Simulation summary

crystal  space group  case  functional  remark  result
olivine-type Ca2GeO4  -  O-site N, Wyckoff position 4c at (0.41, 0.25, 0.26), growth conditions giving the defect its lowest formation energy  r²SCAN with HSE06 band edges  -  charge-state +3 formation energy (E_F at the VB maximum) -0.71 eV; charge-state +2 formation energy (E_F at the VB maximum) 0.13 eV
BiPdF6  No. 225  -  DFT-r2SCAN  -  magnon bandwidth W 371 meV; D_sw 2250 meV Å²; exchange stiffness A 5.9 pJ/m
Zn2GaO2N  No. 36  missing Ga atom  r²SCAN with HSE06 band edges  -  ε(+3/+1) − E_v 0.96 eV; E_c − ε(+3/+1) 1.68 eV
Cu4SiP8  No. 88  P-site Se, 16f site, fractional coordinates 0.09, 0.14, 0.37  DFT-HSE06  -  ε(+1/0) − E_v 1.34 eV; E_c − ε(+1/0) 0.58 eV; ε(0/-1) − E_v 1.44 eV; E_c − ε(0/-1) 0.48 eV
Sc14HfIn  No. 123  -  DFT-r2SCAN  -  number of interstitial electrons per formula unit 0.67
TaNiTe5  No. 63  conduction-band electrons  r²SCAN+SOC  The undoped crystal's own electrons and holes change the coefficient by 10 μV/K or more up to 10²⁰ per cm³ at 300 K, up to 10²⁰ at 600 K and up to 10²¹ at 900 K, and the second set's often at heavier doping and lower temperature too. Those values hang on the overlap, and on giving electrons and holes the same relaxation time. r2SCAN can close a real gap. HSE06 gives these bands no gap  thermoelectric power at 600 K and a carrier density of 1e+18 cm⁻³ -4 μV K⁻¹; thermoelectric power at 600 K and a carrier density of 1e+19 cm⁻³ -4 μV K⁻¹; thermoelectric power at 600 K and a carrier density of 1e+20 cm⁻³ -3 μV K⁻¹
double perovskite Ba2ZnMoO6  -  Ba-site La, at the defect's most favorable μ limit  r²SCAN with HSE06 band edges  further charges may be stable  defect formation energy at mid-gap -0.85 eV
C16H24AgKN4O12  I4/m  electrons  HSE06+SOC  The electrons are so heavy that they may hop rather than move in bands, which the calculation assumes  thermoelectric power at 900 K and a carrier density of 1e+20 cm⁻³ -310 μV K⁻¹; thermoelectric power at 900 K and a carrier density of 1e+21 cm⁻³ -88 μV K⁻¹
Sc2VFe3  No. 194  -  r²SCAN+SOC  -  magnetic anisotropy constant K 0.14 MJ/m³; magnetic anisotropy energy (MAE) 0.020 meV per magnetic atom; μ₀H_a 1.1 T; magnetic hardness parameter 1.26; theoretical maximum energy product 22 kJ/m³
Ba2In2O5  Ima2  Cl on O's site, site 8c at 0.14 0.05 0.47, in the growth that favours it most  r²SCAN with HSE06 band edges  -  charge-state +1 formation energy (E_F at the VB maximum) -0.23 eV; charge-state 0 formation energy (E_F at the VB maximum) 1.93 eV
TiIrPtZn  I-4m2  -  DFT-r2SCAN  -  unsigned quadrupole coupling constant (QCC) of Ir 211 MHz; highest Ir NQR frequency 105 MHz; principal EFG component V_zz at the Pt site 14.2 ×10²¹ V/m²; asymmetry parameter η of the Pt EFG tensor 0.00
Mg2In9Bi  No. 123  -  DFT-r2SCAN  -  energy above the convex hull 78 meV atom⁻¹